Calculated properties

Compound	Space group	Case	Method	Remark	Result
V_Si near the interface of SiO2 on the polar faces of 4H-SiC, model 3	-	3.2 Å into the 4H-SiC from interface 1, the Si face, (0001), of 4H-SiC against SiO2, at a site bonded to 4 C, Fermi level at the VBM of 4H-SiC, against Si	HISS	one site in one model; the defect moves or rebonds away from this site; a broken-symmetry spin state; not checked against measurements	E^f (q = 0) 7.83 eV
Al diffusion in bulk Cu	-	-	RPBE	the same calculation in r2SCAN missed its lab check	total activation energy for diffusion 1.64 eV
hydroxylated α-cristobalite SiO2(101) (single silanols, 4.9 OH/nm²)	-	C atom (in C4H11O2Si; bonded to 3 H and C; one of 2 alike) of the adsorbed product of the step O-Si(OEt)3* → O-SiH(OEt)2* + MeCH=O (earlier: Si(OEt)4 binds at O-H and loses OEt as EtOH), at a coverage of 0.61/nm²	r2SCAN on r2SCAN+rVV10 geometries	the product may have lower forms	atoms-in-molecules (AIM) charge on C in the ground state 0.02 e; Bader atomic charge q(C) in the core-hole final state, hole charge counted -1.08 e; increase in the adsorbate's Bader electron population with the core hole (an overestimate of the charge transfer) 0.06; difference between the highest and lowest initial-state C 1s shifts of like atoms 0.06 eV
fluorinated (-111) face of monoclinic-phase HfO2 carrying 18.3 fluorine atoms per square nanometer	-	F atom (bonded to W, and to Hf of the surface) of intact adsorbed WF6, at a coverage of 0.76/nm²	r2SCAN on r2SCAN+rVV10 geometries	the surface is metastable, as it has a lower form; a bond of the surface opens	atoms-in-molecules (AIM) charge on F in the ground state -0.67 e; Bader atomic charge q(F) in the core-hole final state, hole charge counted 0.01 e; increase in the adsorbate's Bader electron population with the core hole (an overestimate of the charge transfer) 0.08
amorphous oxide of Ga and Zn in the atomic ratio 1:5	-	O atom (bonded to 4 Zn; 3.58 Å from the defect) at an O vacancy holding one H (charge +1; as H on metal; the missing O was bonded to 2 Ga and 1 Zn; nearest metals Ga at 1.9 Å, Ga at 2.0 Å, Zn at 2.6 Å, Zn at 3.0 Å and Zn at 3.4 Å)	LAK on r2SCAN geometries	such values missed their lab check; a learned potential made the glass	¹⁷O quadrupole coupling constant (C_Q) -1.43 MHz
RhAl	Pm-3m, #221	vacancy-mediated migration of ruthenium, begun from Ru on an Al site and an Al vacancy, lowest pair configuration with Ru relocated to an Rh site	PBEsol on r2SCAN geometries	the same calculation in r2SCAN missed its lab check; an upper bound	E_a for diffusion at constant c_v 2.05 eV
the gas-phase protolysis Sc(Me-amd)3 + N2H4 → Sc(Me-amd)2(NH2NH) + HMe-amd	-	HMe-amd: N,N'-dimethylacetamidine, Me-amd: N,N'-dimethylacetamidinate	PW6B95-D3(BJ)//ωB97X-D3(BJ)	the same calculation in ωB97M-V missed its lab check on activation energies; the saddle lies below the separated products	ΔH‡(298 K) relative to separated reactants on the singlet surface -25.8 kJ mol⁻¹
interstitial H near the Al2O3/In-terminated InP(001) interface	-	6.1 Å into the InP from interface 2, the lower cation-terminated (001) face of InP against Al2O3, bonded to 1 P at charge +1, bonded to 1 In at charge -1	DFT-HSE06	one site in one model; one charge is only metastable; this method missed its lab check	E(+1/0) − E_V, with E_V of InP 1.52 eV; depth of the (+1/0) level below the InP conduction band minimum -0.20 eV; +1/0 trap level above the valence band edge of amorphous Al2O3 2.77 eV; E_CBM(a-Al2O3) − ε(+1/0) 2.67 eV
fluorinated α-Al2O3(0001), with 5.1 terminal F and 5.1 bridging F per nm²	-	etch step *AlF + *O + HF(g) → *AlF-F + *O-H (HF splitting its H-F bond), at a site with one Al that starts bonded to O at 1.78, O at 1.80, O at 1.88, O at 1.92, O at 1.97 and F at 1.89 Å, 1.37 nm² cell	RPBE//r2SCAN+rVV10	not checked against measurements	E_ads of the reactant (negative if bound) -0.25 eV
Ru	Fm-3m	under a constant hydrostatic pressure of 4 GPa, in tension along [111], other stresses relaxed, stress and strain counted from the hydrostatic state	DFT-r2SCAN	-	[1-10] lateral strain at a longitudinal tensile strain of 1% -0.2 %; [1-10] lateral strain at a longitudinal tensile strain of 2.5% -0.4 %
amorphous oxide of In and Ga in the atomic ratio 3:1	-	Ga atom (bonded to 6 O; 3.34 Å from the defect) at an O vacancy holding one H (charge +1; as H on metal; the missing O was bonded to 4 In; nearest metals In at 2.2 Å, In at 2.4 Å, In at 2.6 Å, In at 2.7 Å and Ga at 2.9 Å)	DFT-r2SCAN	such values missed their lab check; a learned potential made the glass	⁷¹Ga NMR quadrupolar coupling parameter C_Q 19.0 MHz; η (EFG) 0.35
TiAl	P4/mmm, #123	L1_0 phase compressed along [110] with lateral and shear stresses relaxed	DFT-r2SCAN	-	lowest normal-mode frequency of a small supercell at 12% compression strain (center-of-mass translations omitted, negative for an unstable mode) 0.62 THz
gaseous ZnCl(OtBu)	-	name: (tert-butoxo)chlorozinc	G0W0@ωB97X-D3(BJ)//ωB97X-D3(BJ)	-	binding energy of occupied level 1 counted down from the HOMO, degenerate levels counted once 10.0 eV
amorphous phase of In-Ga-Zn-O with 2:1:3 cation stoichiometry	-	H atom (neighbours Ga at 1.67 Å (which has 3 O), Zn at 1.73 Å (3 O); nearest O at 2.69 and 2.84 Å) at an O vacancy holding one H (charge -1; as H on metal; the missing O was bonded to 1 Ga and 3 Zn; nearest metals Ga at 1.8 Å, Zn at 1.9 Å, Zn at 2.5 Å, Zn at 2.9 Å and Zn at 3.3 Å)	HSE06 on r2SCAN geometries	such values missed their lab check, which had only other elements; a learned potential made the glass; it may ionize in a larger cell; metals trap two of the electrons, and in HSE06 such forms are almost never as stable as charge +1	²H quadrupole coupling constant C_Q 0.062 MHz; η (EFG) 0.48
bulk ZnSe (F-43m) in which Sb substitutes for 6.25% of the Se (N_Sb = 1.4×10²¹ cm⁻³)	-	periodically repeated neutral dopants, lattice constants fixed at the undoped r2SCAN values, no SOC	TASK on r2SCAN geometries	not checked against measurements; its carriers are neither clearly free nor bound	magnetic moment per dopant atom 0.51 μB; site-projected magnetic moment of Sb 0.16 μB; magnetic moment on the nearest neighbors of Sb 0.05 μB
W	Im-3m	Mn migration by the vacancy mechanism, path: the lowest for long-range travel, on W's site, paired with a vacancy of W	DFT-r2SCAN	the same calculation in PBEsol missed its lab check	ΔV_m (> 0 if the migration barrier rises under compression) -0.2 Å^3; strain derivative of the migration barrier for biaxial strain in the (110) plane (tensile positive), minimum over orientations -59 meV/%; rate of change of the diffusion barrier with equibiaxial tensile strain in the (110) plane, highest value over orientations 57 meV/%; lowest (signed) strain coefficient of the migration energy among orientations, under uniaxial tension along [100] -10 meV/%; max. dE_m/dε over orientations (uniaxial stress ∥ [100], tensile ε > 0) 8 meV/%